First-principles data

Compound	Symmetry	Theory	Remark	Optical absorption edge at 1 μm⁻¹ (direct transitions only) [eV]	Calculated absorption onset energy minus bandgap [eV]	Optical absorption edge at 10 μm⁻¹ (direct transitions only) [eV]	Direct optical absorption coefficient α at λ = 589 nm [per μm]	Limiting efficiency of a 0.5-micrometre-thick solar cell based on the direct absorption spectrum [%]
SrBaOTe	Cmcm	r²SCAN+rVV10 shifted to the HSE06 gap	-	3.23	0.28	3.70	0.00	2.4
CsRbUO4	I4mm	r²SCAN shifted to the HSE06 gap	-	4.61	0.89	4.65	0.00	0.0
PrBS3	Pna21	r²SCAN shifted to the HSE06 gap	4f levels left out	3.41	0.05	3.71	0.00	1.6
LiMnVF6	P42nm	r²SCAN+U shifted to the HSE06 gap	-	4.17	0.58	6.54	0.00	0.1
Gd2SCl4	C2/c	r²SCAN shifted to the HSE06 gap	-	4.70	0.03	4.79	0.00	0.0
RbAgBeBr4	P21/m	r²SCAN+rVV10 shifted to the HSE06 gap	-	4.87	0.51	5.53	0.00	0.0
MnCl2·4H2O	P21/c	r²SCAN+U+rVV10 shifted to the HSE06 gap	-	6.17	0.81	6.98	0.00	0.0
CdPbLi2Br6	R3	r²SCAN+rVV10 shifted to the HSE06 gap	-	4.12	0.17	4.14	0.00	0.0
Tl(H2S)(SH)	P-1	r²SCAN+rVV10 shifted to the HSE06 gap	-	3.06	0.10	3.77	0.00	3.8
C8H20BNaO4	P21212	r²SCAN+rVV10 shifted to the HSE06 gap	-	6.79	0.41	8.30	0.00	0.0
cesium tetrabromopalladate (Cs2PdBr4)	P4/mmm	r²SCAN+rVV10 shifted to the HSE06 gap	-	3.56	0.74	3.99	0.00	1.2
PtO4	C2/m	r²SCAN+rVV10 shifted to the HSE06 gap	-	3.84	0.43	3.95	0.00	0.3
ReRb2F7	C2/c	r²SCAN shifted to the HSE06 gap	-	6.97	3.32	7.33	0.00	0.2
PbTl3Rb3Cl8	R-3m	r²SCAN shifted to the HSE06 gap+SOC	-	4.29	0.13	4.50	0.00	0.0
Ga2GeS4	Cccm	r²SCAN shifted to the HSE06 gap	-	2.98	0.20	3.10	0.00	4.7
ditantalum pentoxide (Ta2O5)	C2	r²SCAN shifted to the HSE06 gap	-	4.43	0.53	4.52	0.00	0.0
P2TeO6F2	P-3	r²SCAN shifted to the HSE06 gap+SOC	-	4.69	0.00	4.78	0.00	0.0
Rb8I3BrCl4	R-3m	r²SCAN+rVV10 shifted to the HSE06 gap	-	5.05	0.07	6.19	0.00	0.0
Cu2SrS2	I41/amd	r²SCAN shifted to the HSE06 gap	-	3.08	0.01	3.36	0.00	3.6
WMnLi4O6	C2	r²SCAN+U shifted to the HSE06 gap	-	2.84	0.17	3.05	0.00	5.7
InErSrCl6	P-31c	r²SCAN+rVV10 shifted to the HSE06 gap	4f levels left out	4.65	0.11	4.89	0.00	0.0
Li4Ge3SiO10	P1	r²SCAN shifted to the HSE06 gap	-	5.94	0.15	6.94	0.00	0.0
C13H11CuN3O5S	P1	r²SCAN+rVV10 shifted to the HSE06 gap	-	3.86	0.34	4.36	0.00	0.3
BaK4P2S8	Ibam	r²SCAN+rVV10 shifted to the HSE06 gap	-	4.09	0.13	4.37	0.00	0.0